Simulation summary

At the PBE level, the (010) surface of Ta2O5 (Cmmm) (6.6 Å film) shows an ionization energy of 5.6 eV. At the r²SCAN level, Ni2AuIn2 (P3m1) (remark: doubtful: it includes the strain energy of another functional's geometry) shows a formation energy per atom of -0.2 eV/atom. At the PBEsol level, the (100) surface of Lu2Al2GeSi (Imm2) (4.0 Å film) shows a density of states within about 0.2 eV of the Fermi energy of 0.796 states/eV per atom. According to SevenNet-l3i5 (machine-learned potential), the Sr2CuO4 (001) surface (I4/mmm) (6.1 Å film) has a surface energy γ of 0.5 J/m². According to r²SCAN, neutral hydrogen at an interstitial site in In4O3Te3 (P1) (30-atom cell, from the pure elements) has an energy of formation of 0.3 eV. At the PBEsol level, a neutral oxygen-site vacancy in MgIr2O4 (Fd-3m) (28-atom cell) shows a mean radial shift ⟨Δr⟩ of the defect's first neighbours (negative if inward) of -0.161 Å and a greatest distance moved by any host atom of 0.250 Å. At the PBE+D3(BJ) level, a sheet of InTe shows an E_vac − E_CBM of 3.8 eV. According to RPBE+D3, a sheet of BiSbTe3 (P21/m) (2 layers) has an E_vac − E_CBM of 4.3 eV. At the PBE level, a tantalum-for-titanium substitution in BaFe2TiO6 (R3) (1 in 4) shows a substitution energy E_sub of -0.1 eV. According to PBEsol, filled skutterudite LaOs4P12 (Im-3) (remark: doubtful) has a density of states within about 0.4 eV of the Fermi energy of 0.235 states/eV per atom. At the PBE level, a neutral F vacancy in rock-salt RbF (Fm-3m) (32-atom cell) shows a cell spin magnetic moment of 1 Bohr magnetons and a largest on-site spin moment of 0.016 Bohr magnetons. At the SevenNet-l3i5 (machine-learned potential) level, a neutral O vacancy in MgZnO2 (R-3m) (64-atom cell, from the pure elements) shows an energy of formation of 5.1 eV. At the PBEsol level, ZrFe6Si3Ge3 (P3m1) (remark: not the ground state) shows a mean atomic volume of 13 Å³ per atom. At the r²SCAN level, Cd3Zn5S8 (P3m1) shows a length of lattice vector a of 3.918 Å and a c lattice constant of 26.07 Å. According to PET-OMat-S+D3(BJ) (machine-learned potential), Ga5P4As (I-4) has an arithmetic mean of the Voigt and Reuss shear moduli of 48.08 GPa, a Young's modulus (Voigt–Reuss–Hill average) of 119.7 GPa, an elastic modulus C11 of 132.3 GPa, an elastic modulus C12 of 45.44 GPa, an elastic modulus C13 of 56.15 GPa and an elastic modulus C33 of 121.9 GPa. According to MS2, a neutral C vacancy (site 1 of 2) in Si2CGe (P3m1) (32-atom cell) has a density of states within about 0.4 eV of the Fermi energy of 0.149 states/eV per atom.